Computed values

When a substitutional Cl impurity at the Se site (Cl(Se)) (site 3 of 5) in HfZr2SSe5 [P3m1, no. 156] (1-in-20 replacement) is calculated with r2SCAN+D3(BJ), the ΔE_sub is -0.33 eV.
We ran BEEF-vdW on Sb2TeSe2 [C2/m, no. 12] and found that its calculated bandgap energy is 0.28 eV.
When ordered In0.5Ga0.5AlS3 [R3, no. 146] is calculated with GW (G₀W₀@PBE), the calculated bandgap energy is 2.52 eV.
When Cd substituting for In in InPO4 [I41/amd] (1 in 6) is calculated with DFT (r2SCAN), the total magnetization of the cell is 1 μB and the largest atomic spin magnetic moment is 0.082 μB.
When Sn substituting for V in B2 VRu [Pm-3m] (1 in 16) is calculated with DFT (PBEsol), the ΔE_sub is 0.24 eV.
We ran hybrid DFT (HSE06) on the neutral Nb self-interstitial (Nb(i)) in Li2BaNb2O7 [I4/mmm, no. 139] (24 atoms per supercell) and found that its calculated HOMO-LUMO energy gap ΔEHL is 0.000 eV.
When W substituting for Si (site 1 of 3) in HP2-SiS2 [P21/c] (1 in 12) is calculated with hybrid DFT (HSE06), the a-axis lattice constant is 7.485 Å, the cell parameter along the b axis is 7.588 Å, the unit-cell edge length c is 15.46 Å, the mean distance between the dopant and its 4 nearest neighbours is 2.297 Å and the volumetric strain based on volume per atom is 2.701 %.
When ordered ZnAl0.75In0.25NO [P1, no. 1] is calculated with DFT (r2SCAN), the threshold energy for strong absorption (10 per micrometer) is 3.707 eV, the reflectivity at 589 nm is 15.17 %, the real refractive index (589 nm) is 2.276, the extinction coefficient at 589 nm is 0.012, the real refractive index (193 nm) is 2.256 and the extinction coefficient at 193 nm is 0.774.
When Nb6PtGa [I4/mmm, no. 139] is calculated with hybrid DFT (HSE06), the calculated bandgap energy is 0.00 eV.
When the (100) surface of Ru3Ir [Pmmn] (4.3 Å film) is calculated with MS-B86bl, the surface energy γ is 2.80 J/m².
When Cu6GaSn [P-6m2, no. 187] is calculated with DFT (PBEsol), the electronic density of states near the Fermi level (within about 0.4 eV) is 0.290 states/eV per atom.
When Co6HfTi2Si6 [Fmmm, no. 69] is calculated with SevenNet-0 (machine-learned potential), the formation enthalpy is -0.70 eV per atom.
When a (10-10) slab of Y3PdZn3Si2 [P-62m, no. 189] (17.6-Å-thick slab) is calculated with PET-OMat-S (machine-learned potential), the surface energy γ is 1.27 J/m².
We ran DFT (PBEsol) on neutral interstitial C (C(i)) in Ca2AgAl7 [P4mm, no. 99] (40 atoms per supercell) and found that its electronic density of states near the Fermi level (within about 0.4 eV) is 0.315 states/eV per atom.
When a substitutional In impurity at the Rh site (In(Rh)) in L10 VRh (1-in-16 replacement) is calculated with hybrid DFT (HSE06), the electronic density of states near the Fermi level (within about 0.4 eV) is 0.616 states/eV per atom.
We ran SCAN+rVV10 on VMnFeAl [F-43m] (remark: doubtful) and found that its electronic density of states near the Fermi level (within about 0.4 eV) is 0.569 states/eV per atom, its spin polarization near the Fermi level is -95.56 % and its largest atomic spin magnetic moment is 1.365 μB.
When a (10-10) slab of BaCuO2 [P3_121, no. 152] (6.5-Å-thick slab) is calculated with DFT (r2SCAN), the conduction band minimum below the vacuum level is 2.12 eV.
We ran hybrid DFT (HSE06) on a neutral Sb antisite on the Sn site (Sb(Sn)) in Pd3AuSn2Sb6 [R-3, no. 148] (24-atom supercell, elemental reference states) (remark: doubtful: it includes the strain energy of another functional's geometry) and found that its E_f is -0.28 eV.
When a (110) slab of Mn4FeNi5 [P4/mmm, no. 123] (7.7-Å-thick slab) is calculated with DFT (PBEsol), the surface energy γ is 2.15 J/m².
We ran r2SCAN+SOC on a (100) slab of Au3In4Sn2 [I-4m2, no. 119] (4.6-Å-thick slab) and found that its calculated bandgap energy is 0.00 eV.
We ran hybrid DFT (HSE06) on Pb substituting for Ga in LaGa3 [P63/mmc] (1 in 18) and found that its electronic density of states near the Fermi level (within about 0.4 eV) is 0.234 states/eV per atom.
We ran hybrid DFT (HSE06) on NaNpCO5 [Pmn2_1, no. 31] and found that its largest atomic spin magnetic moment is 1.561 μB.
When a substitutional Pb impurity at the Sn site (Pb(Sn)) in a sheet of Hf2SnSe6 (1-in-4 replacement) is calculated with DFT (LDA), the work function is 6.18 eV.
When Si substituting for Ge (next to 5 Ge, 2 Mo and 3 Ti) in TiMo2Ge6 [C222] (1 in 24) is calculated with vdW-DF2 (remark: doubtful: it includes the strain energy of another functional's geometry), the ΔE_sub is -0.19 eV.